Calculated properties

Calculations on Y2RhIr [Fm-3m] with DFT (r2SCAN) yield a nearest neighbours (Y–Ir) of 2.96 Å and a nearest neighbours (Y–Rh) of 2.96 Å.